Calculated properties

Formula & System & Theory & Remark & Result \\
\hline
stepped Si(001)-2x1:H surface, SB steps, rebonded edge structure & reaction GeH2(g) + H* → GeH3* (insertion in a surface bond) at a surface Si atom that is rebonded to a step, cell cross-section 4.73 nm² parallel to the surface & transition-state theory on HSE06-D3(BJ)//r²SCAN+rVV10 & not checked against measurements & log10 of the rate constant of crossing the barrier in s⁻¹ (from the adsorbed state, 400 °C) 10.6; log10 of the rate constant of crossing the barrier in s⁻¹ (from the adsorbed state, 600 °C) 11.1; log10 of the rate constant of crossing the barrier in s⁻¹ (from the adsorbed state, 800 °C) 11.4; log10 of the rate constant of crossing the barrier in s⁻¹ (from the adsorbed state, 1000 °C) 11.6 \\
Si(001)-(2×1):H & reaction GaCl3(g) + H* → GaCl2* + HCl(g) (exchange with a surface group; the two bonds swap partners) at a surface Ge atom next to Si, cell cross-section 2.36 nm² parallel to the surface & transition-state theory on ωB97M-V//r²SCAN+rVV10 & not checked against measurements & log10 of the rate constant of crossing the barrier in s⁻¹ (from the adsorbed state, 800 °C) 7.1; log10 of the rate constant of crossing the barrier in s⁻¹ (from the adsorbed state, 1000 °C) 8.1 \\
α-cristobalite SiO2(101) with 4.9 single silanols per nm² & reaction O-Si(OEt)3* → O-Si(OH)(OEt)2* + CH2=CH2 (alkene elimination; following O-H* + Si(OEt)4 → O-Si(OEt)3* + EtOH; the grafted Si is bonded to one O of the surface), 1.63 nm² cell & transition-state theory on ωB97M-V//r²SCAN+rVV10 & not checked against measurements & log10 of the rate constant of crossing the barrier in s⁻¹ (100 °C) -17.5; log10 of the rate constant of crossing the barrier in s⁻¹ (200 °C) -11.1; log10 of the rate constant of crossing the barrier in s⁻¹ (300 °C) -6.9; log10 of the rate constant of crossing the barrier in s⁻¹ (400 °C) -4.0 \\